| Crystal | System | Method | Remark | Result |
|---|---|---|---|---|
| CH2C(N)CH2O adsorbed on Cu(111) | - | optB88-vdW//rev-vdW-DF2 | the same calculation in rev-vdW-DF2 missed its lab check | ΔE_form (ref. CH₄(g), NH₃(g), H₂O(g), H₂(g)) 4.71 eV |
| OH adsorbed on Mo(110) with a precoverage of 2.7 CH₂CHCH₂ nm⁻² | simulation cell of 1.12 nm² in the surface plane | r2SCAN+rVV10//rev-vdW-DF2 | the same calculation in rev-vdW-DF2 missed its lab check on clean surfaces | formation energy relative to H₂O(g) and H₂(g) -1.36 eV; change in adsorption energy relative to the clean surface (positive = weaker binding) 0.20 eV |
| fluorine substituting for oxygen in amorphous indium gallium zinc oxide (In:Ga:Zn = 2:1:2) | O site with bonds to Ga (1.82, 1.85 Å) and Zn (1.98 Å) before defect formation, εF at the CBM, μ = ½E(F₂) and ½E(O₂) | HSE06 (relaxed in HSE06) | a learned potential made the glass; not checked against measurements; one site in one model; includes a lasting rearrangement of the glass | defect formation energy, q = -1 0.91 eV |
| W(C₂H₄)Br on the (110) surface of tungsten | - | optB88-vdW//rev-vdW-DF2 | the same calculation in rev-vdW-DF2 missed its lab check | ΔE_form (ref. W(s), HBr(g), CH₄(g), H₂(g)) -0.62 eV |
| RuO(PhEt) adsorbed on Ru(0001) | PhEt: ethylbenzene | RPBE//rev-vdW-DF2 | the same calculation in rev-vdW-DF2 missed its lab check | ΔE_form (ref. Ru(s), CH₄(g), H₂O(g), H₂(g)) 9.16 eV |
| Hf(NH₂)(HI)I₂(ads) on HfN(100) with Hf/N termination | - | r2SCAN+rVV10//rev-vdW-DF2 | the same calculation in rev-vdW-DF2 missed its lab check; the program warned about an electronic state | ΔE_form (ref. Hf(s), HI(g), NH₃(g), H₂(g)) -7.74 eV |
| an interstitial N2 molecule in amorphous In-Zn oxide (In:Zn = 1:5) | at a site beside a void where it rests at charge 0 as an N2 molecule, with N bonded to no metal, and N bonded to Zn at 2.21 Å, Fermi level at the conduction band minimum, against N2 gas | DD-PBE0 | a learned potential made the glass; not checked against measurements; without dispersion; one site in one model | defect formation energy, q = 0 1.69 eV |
| molecular O₂ interstitial defect in amorphous GaZnO (Ga/Zn = 1/5) | at a site beside a void where it rests at charge 0 as a triplet O2 molecule, with O bonded to Zn at 2.44 Å, and O bonded to Zn at 2.40 Å, Fermi level at the conduction band minimum, against O2 gas | HSE06 | a learned potential made the glass; not checked against measurements, and a related check on crystals missed; without dispersion; one site in one model | defect formation energy, q = 0 1.30 eV; defect formation energy, q = -1 0.25 eV; defect formation energy, q = -2 -0.69 eV |
| CHNH₂ on the (0001) surface of cobalt | - | optB88-vdW//rev-vdW-DF2 | the same calculation in rev-vdW-DF2 missed its lab check | ΔEf (vs. CH₄(g), NH₃(g), H₂(g)) 1.17 eV |
| CH₃C(C)CH(ads) on nitrogen-terminated ε-TaN(101̄1) | - | RPBE//rev-vdW-DF2 | the same calculation in rev-vdW-DF2 missed its lab check | formation energy relative to CH₄(g) and H₂(g) 4.38 eV |
| Ti(C2H4)CpCl2 adsorbed on Al-terminated Al3Ti(110) | - | RPBE//rev-vdW-DF2 | the same calculation in rev-vdW-DF2 missed its lab check; some starts fell apart, so it may be short-lived | ΔE_form (ref. Ti(s), CH₄(g), HCl(g), H₂(g)) 6.07 eV |
| Cl_O defect in a-In-Ga-O (In/Ga = 1/1) | O site originally coordinated by Ga (2.02 Å) and three In (2.09, 2.17, 2.33 Å), EF at the CBM, referenced to ½Cl₂ and ½O₂ | r²SCAN | a learned potential made the glass; not checked against measurements; one site in one model | defect formation energy, q = +1 2.25 eV |